## gas-phase dissociative electron attachment e⁻ + SH(NEt2) → S(NEt2)⁻ + H
r2SCAN-D4//ωB97X-D3(BJ) results
remark: not checked against measurements
thermochemical threshold energy at 0 K: 1.61 eV

## gas-phase dissociative electron attachment e⁻ + CF2=CFCH=CH2 → CF2CFCHCH + H⁻, parent molecule: 1,1,2-trifluoro-1,3-butadiene
PBE0-D3(BJ)//ωB97X-D3(BJ) results
remark: not checked against measurements
thermochemical threshold energy at 0 K: 4.10 eV

## gas-phase ion-pair dissociation e⁻ + BCl(OH) → B(OH)⁺ + Cl⁻ + e⁻
PBE0-D3(BJ)//ωB97X-D3(BJ) results
remark: not checked against measurements
thermochemical threshold energy at 0 K: 9.37 eV

## gas-phase dissociative electron attachment e⁻ + nPrSH → CH3CH2CHSH + H⁻, parent molecule: 1-propanethiol
B2GP-PLYP-D3(BJ)//ωB97X-D3(BJ) results
remark: not checked against measurements
thermochemical threshold energy at 0 K: 3.38 eV

## the gas-phase dissociative ionization e⁻ + SiCl2(OEt) → SiCl(OEt)⁺ + Cl + 2 e⁻
CCSD(T)//ωB97X-D3(BJ) results
remark: not checked against measurements
thermochemical threshold energy at 0 K: 11.65 eV

## the gas-phase ion-pair formation e⁻ + TeO2(OH) → TeO(OH)⁺ + O⁻ + e⁻
ωB97M-V//ωB97X-D3(BJ) results
remark: not checked against measurements
thermochemical threshold energy at 0 K: 9.81 eV

## gas-phase ion-pair dissociation e⁻ + HfF₂Cl → HfF₂⁺ + Cl⁻ + e⁻
PBE0-D3(BJ)//ωB97X-D3(BJ) results
remark: not checked against measurements
thermochemical threshold energy at 0 K: 9.24 eV

## dissociation of an isolated MnO₃Cl molecule into MnO₃ and Cl⁻ upon capture of a free electron
r2SCAN-D4//ωB97X-D3(BJ) results
remark: not checked against measurements; the double hybrid and the other functionals disagree
thermochemical threshold energy at 0 K: -0.67 eV

## the gas-phase dissociative ionization e⁻ + LaCl3(PH3) → LaCl2(PH3)⁺ + Cl + 2 e⁻
CCSD(T)//ωB97X-D3(BJ) results
remark: not checked against measurements
thermochemical threshold energy at 0 K: 10.76 eV

## OH⁻ + ZrCl fragmentation channel in DEA to gaseous ZrCl(OH)
r2SCAN-D4//ωB97X-D3(BJ) results
remark: not checked against measurements; a ground state's spin is unsure
thermochemical threshold energy at 0 K: 3.90 eV

## gas-phase ion-pair formation e⁻ + Fe(OH)(Me-amd) → Fe(Me-amd)⁺ + OH⁻ + e⁻, Me-amd: N,N'-dimethylacetamidinato
r2SCAN-D4//ωB97X-D3(BJ) results
remark: not checked against measurements
thermochemical threshold energy at 0 K: 8.88 eV

## gas-phase dissociative ionization e⁻ + Zr(OiPr) → Zr⁺ + OiPr + 2 e⁻
ωB97M-V//ωB97X-D3(BJ) results
remark: not checked against measurements; an atom's spin-orbit lowering may be too small
thermochemical threshold energy at 0 K: 11.40 eV

## gas-phase dissociative electron attachment e⁻ + Ta(NtBu) → Ta⁻ + NtBu
ωB97M-V//ωB97X-D3(BJ) results
remark: not checked against measurements; an atom's spin-orbit lowering may be too small
thermochemical threshold energy at 0 K: 5.73 eV

## process SnH₃(NH₂)(g) + e⁻ → SnH₂(NH₂)(g) + H⁺(g) + 2e⁻
PBE0-D3(BJ)//ωB97X-D3(BJ) results
remark: not checked against measurements
thermochemical threshold energy at 0 K: 16.58 eV

## the gas-phase dissociative ionization e⁻ + NbO(NH2)2 → Nb(NH2)2⁺ + O + 2 e⁻
B2GP-PLYP-D3(BJ)//ωB97X-D3(BJ) results
remark: not checked against measurements
thermochemical threshold energy at 0 K: 14.30 eV

## dissociation of an isolated RhHF₂ molecule into RhHF and F⁻ upon capture of a free electron
B2GP-PLYP-D3(BJ)//ωB97X-D3(BJ) results
remark: not checked against measurements
thermochemical threshold energy at 0 K: 0.50 eV

## gas-phase ion-pair dissociation e⁻ + CH₂SiH₃ → SiH₂CH₂⁺ + H⁻ + e⁻, parent molecule: silylmethyl radical
B2GP-PLYP-D3(BJ)//ωB97X-D3(BJ) results
remark: not checked against measurements
thermochemical threshold energy at 0 K: 10.44 eV

## electron-impact ion-pair formation from gas-phase CO(OH)₂ yielding HOCO⁺ and OH⁻, parent molecule: carbonic acid
ωB97M-V//ωB97X-D3(BJ) results
remark: not checked against measurements
thermochemical threshold energy at 0 K: 11.08 eV

## gas-phase dissociative ionization e⁻ + SiPh(OMe)2 → Si(OMe)2⁺ + Ph + 2 e⁻
PBE0-D3(BJ)//ωB97X-D3(BJ) results
remark: not checked against measurements
thermochemical threshold energy at 0 K: 10.66 eV

## reaction CF₃CHFCHF₂(g) + e⁻ → CF₃CHF⁺(g) + CHF₂(g) + 2e⁻, parent molecule: 1,1,1,2,3,3-hexafluoropropane
PBE0-D3(BJ)//ωB97X-D3(BJ) results
thermochemical threshold energy at 0 K: 13.38 eV

## the gas-phase dissociative ionization e⁻ + InMe(SMe) → InMe + SMe⁺ + 2 e⁻
r2SCAN-D4//ωB97X-D3(BJ) results
remark: not checked against measurements
thermochemical threshold energy at 0 K: 10.77 eV

## gas-phase dissociative ionization e⁻ + Zn(SMe)2 → Zn(SMe) + SMe⁺ + 2 e⁻
PBE0-D3(BJ)//ωB97X-D3(BJ) results
remark: not checked against measurements
thermochemical threshold energy at 0 K: 12.32 eV

## gas-phase dissociative ionization e⁻ + SiF2(NEt2) → SiF(NEt2) + F⁺ + 2 e⁻
CCSD(T)//ωB97X-D3(BJ) results
remark: not checked against measurements
thermochemical threshold energy at 0 K: 21.80 eV

## gas-phase dissociative electron attachment e⁻ + Zn(NHtBu)2 → Zn(NHtBu)⁻ + NHtBu
B2GP-PLYP-D3(BJ)//ωB97X-D3(BJ) results
remark: not checked against measurements
thermochemical threshold energy at 0 K: 2.19 eV

## gas-phase dissociative electron attachment e⁻ + SiEt(NMe2) → SiEt⁻ + NMe2
B2GP-PLYP-D3(BJ)//ωB97X-D3(BJ) results
remark: not checked against measurements
thermochemical threshold energy at 0 K: 3.18 eV

## the gas-phase dissociative ionization e⁻ + Ru(EtCp)Et(CO) → Ru(EtCp)(CO) + C2H5⁺ + 2 e⁻
PBE0-D3(BJ)//ωB97X-D3(BJ) results
remark: not checked against measurements
thermochemical threshold energy at 0 K: 11.06 eV

## gas-phase ion-pair dissociation e⁻ + WOI → WI⁺ + O⁻ + e⁻
B2GP-PLYP-D3(BJ)//ωB97X-D3(BJ) results
remark: not checked against measurements
thermochemical threshold energy at 0 K: 13.82 eV

## reaction Si(O)H(g) + e⁻ → SiO⁺(g) + H(g) + 2e⁻
B2GP-PLYP-D3(BJ)//ωB97X-D3(BJ) results
remark: not checked against measurements
thermochemical threshold energy at 0 K: 12.52 eV

## gas-phase ion-pair dissociation e⁻ + GeFCl₃ → GeFCl₂⁺ + Cl⁻ + e⁻
CCSD(T)//ωB97X-D3(BJ) results
remark: not checked against measurements
thermochemical threshold energy at 0 K: 9.22 eV

## gas-phase dissociative electron attachment e⁻ + TeMe(CF3) → Te(CF3) + CH3⁻
ωB97M-V//ωB97X-D3(BJ) results
remark: not checked against measurements
thermochemical threshold energy at 0 K: 2.28 eV

## gas-phase ion-pair formation e⁻ + GaH2(NMe2) → GaH2⁺ + NMe2⁻ + e⁻
ωB97M-V//ωB97X-D3(BJ) results
remark: not checked against measurements
thermochemical threshold energy at 0 K: 9.89 eV

## gas-phase dissociative ionization e⁻ + BH3(py) → BH2(py) + H⁺ + 2 e⁻, py: pyridine
B2GP-PLYP-D3(BJ)//ωB97X-D3(BJ) results
remark: not checked against measurements
thermochemical threshold energy at 0 K: 16.62 eV